Simulation summary

clean tungsten (110) surface, reaction HfI4 → HfI3* + I* at a full inhibitor layer of pyridine (bound by pyridine → C5H4N* + ½ H2; 4.7 per nm²), less one molecule per cell,, A = 1.48 nm² per cell; r2SCAN+rVV10 (remark: the inhibitors move aside, over an unknown barrier); Bader charge of the reacting Hf atom at the transition state: 2.22 e; Bader charge of the reacting I atom at the transition state: -0.39 e
adlayer of EtCp on Al-terminated RuAl(100), in-plane cell area 1.61 nm²; optB88-vdW//rev-vdW-DF2 (remark: not checked against measurements); mean formation energy per adsorbate (5.6 per nm², against CH4(g) and H2(g)): 6.64 eV
an adlayer of atomic Ni on Si-terminated NiSi2(111), 1.15 nm² cell; optB88-vdW//rev-vdW-DF2 (remark: not checked against measurements); mean formation energy per adsorbate (0.9 per nm², against Ni(s)): -0.23 eV; mean formation energy per adsorbate (2.6 per nm², against Ni(s)): -0.24 eV
the reaction Hf(Cp)* → Hf(cyclo[CCHCHCHCH])* + H* on Si-terminated HfSi(210) (axes b < c < a); harmonic transition-state theory on rev-vdW-DF2 (remark: this method missed its lab check on barriers); log10 of the forward rate constant in s⁻¹ (200 °C): 3.8; log10 of the forward rate constant in s⁻¹ (300 °C): 5.4; log10 of the forward rate constant in s⁻¹ (400 °C): 6.4; log10 of the backward rate constant in s⁻¹ (300 °C, per site at unit coverages): 7.6
amorphous SiC:H with a hydrogen content of 42 at.% (simulation cell Si40C44H60), reaction Si-C + H2 → Si-H + H-C of one molecule with one Si-C bond, at one 1.97 Å bond picked for a low transition state, with the attacked Si bonded to 3 C and 1 Si, and the leaving C to 2 H and 2 Si at angles of 103°, 110° and 130° to the bond; r2SCAN+rVV10 (remark: barely checked against measurements; the glass is a bond-switching model; other bonds change too; probably about 0.2 eV too low, to judge by coupled cluster on molecules); transition-state energy (relative to the free gas and the empty glass): 1.90 eV; activation barrier (from the molecule's lowest state beside the bond): 1.16 eV
silicon (Si), C at an interstitial site neighboring F at an interstitial site, lowest formation energy configuration for each q; r²SCAN; lowest principal value of the elastic dipole (positive if it expands the crystal) (charge -1, Fermi level at the valence band top): -0.8 eV; middle principal value of the elastic dipole (positive if it expands the crystal) (charge -1, Fermi level at the valence band top): 6.9 eV; highest principal value of the elastic dipole (positive if it expands the crystal) (charge -1, Fermi level at the valence band top): 19.3 eV
gas-phase reaction Zr(NMe2)(OMe)3 → ZrH(OMe)3 + MeN=CH2; transition-state theory on PBE0-D3(BJ) (remark: not checked against measurements; the saddle lies below the separated products); log10 of the high-pressure rate constant in s⁻¹ (200 °C): -7.1; log10 of the high-pressure rate constant in s⁻¹ (300 °C): -3.6; log10 of the high-pressure rate constant in s⁻¹ (400 °C): -1.1
the aqueous conversion of [Zr(C2O4)(OH)2(H2O)3] (pentagonal bipyramidal, singlet, ligand bound by 2 carboxyl O) to [Zr(C2O4)(OH)2(H2O)2] (octahedral, singlet, ligand bound by 2 carboxyl O), balanced by liquid water; ligand, in any protonation state: oxalate; r2SCAN-D4/SMD//B3LYP-D4 with no outer waters (remark: not checked against measurements); standard Gibbs energy change at 25 °C: 2.4 kJ/mol
Ca+Hf co-substituted AlN in the zinc blende structure (cation site fractions: Ca 25%, Hf 25%), cell and ions relaxed to zero stress, single Al24Ca12Hf12N48 SQS cell; LDA (remark: not checked against measurements); energy relative to the wurtzite phase: 138.9 meV per formula unit
aqueous conversion of [Ti(NO2)(OH)3(H2O)] (octahedral, singlet, ligand bound by 2 O) to [Ti(NO2)(OH)3(H2O)2] (octahedral, singlet, ligand bound by 1 O), balanced by liquid water; ligand, in any protonation state: nitrite; ωB97M-V/SMD//B3LYP-D4 with 12 explicit outer waters and a learned potential's vibrations (remark: not checked against measurements; unsure by about 10 kJ/mol); standard Gibbs energy change at 25 °C: 9.0 kJ/mol
zinc-blende GaP (space group F-43m), interstitial Al; DD-RSH-CAM (remark: the guest may have taken a host atom's site); distance from the Al atom to its nearest neighbour, P (charge +1): 2.30 Å
hydroxylated monoclinic HfO2(-111) slab carrying 2.3 bridging and 2.3 terminal OH groups per square nanometer, band of the Hf-O stretch of OH bonded to two Hf (mixed with the skeletal bend at Hf bonded to three Cl and three O; one mode per cell) at the reacting site after the step O-H* + HfCl4 → O-HfCl3* + HCl, in-plane cell area of 1.3 nm²; r2SCAN+rVV10 (remark: such values missed their lab check in r2SCAN+rVV10; the product may have lower forms; less sure, as it couples to atoms that were held); harmonic wavenumber: 437 cm-1; harmonic wavenumber with D in place of H: 424 cm-1